First-principles data

- Sr2La2O2S3 (C2/m): MACE-MPA-0+D3(BJ) (machine-learned potential) lowest zone-center optical phonon frequency (negative if imaginary) 74.29 1/cm
- CsRb2AuF4 (Imm2): DFT-PBEsol lowest zone-center optical phonon frequency (negative if imaginary) -178.6 1/cm
- SrPtGe3 (I4mm): DFT-PBEsol lowest zone-center optical phonon frequency (negative if imaginary) 90.08 1/cm
- Li2Pb2S3 (C2/m): DFT-HSE06 lowest zone-center optical phonon frequency (negative if imaginary) 42.33 1/cm
- NaLiGa2Se4 (I-4): PET-OMAD-S+D3(BJ) (machine-learned potential) lowest zone-center optical phonon frequency (negative if imaginary) 47.45 1/cm
- chalcopyrite CuAlS2 (I-42d), +3% biaxial strain in the (110) plane, other dimensions held: DFT-r2SCAN lowest zone-center optical phonon frequency (negative if imaginary) 76.23 1/cm
- Mg2Cd3ZnS6 (C222): DFT-PBEsol lowest zone-center optical phonon frequency (negative if imaginary) 57.25 1/cm, ε∞ (isotropic average) 5.428, isotropic average of the lattice thermal conductivity tensor at 300 K 8.830 W m⁻¹ K⁻¹, κl,avg (300 K, no isotope scattering) 9.095 W m⁻¹ K⁻¹, n∞ (orientational average) 2.330
- Sc2Au4Cu2B (I4/mmm): DFT-PBEsol lowest zone-center optical phonon frequency (negative if imaginary) -42.09 1/cm
- WPt2 (Immm), +2% (001) biaxial strain: DFT-HSE06 lowest zone-center optical phonon frequency (negative if imaginary) 101.8 1/cm
- Cu2CdGeSe2Te2 (Fmm2): DFT-PBEsol lowest zone-center optical phonon frequency (negative if imaginary) 40.76 1/cm, isotropic average of the lattice thermal conductivity tensor at 300 K 3.828 W m⁻¹ K⁻¹, κl,avg (300 K, no isotope scattering) 3.874 W m⁻¹ K⁻¹
- Na3Ba2CaP2As (Amm2), lattice parameters set to Na3Ba2CaP2Sb values: DFT-PBEsol lowest zone-center optical phonon frequency (negative if imaginary) 61.84 1/cm
- chalcopyrite ZnGeSb2 (I-42d), under biaxial strain of +3% in the (001) plane, other dimensions fixed: PET-OMAD-S (machine-learned potential) lowest zone-center optical phonon frequency (negative if imaginary) 60.13 1/cm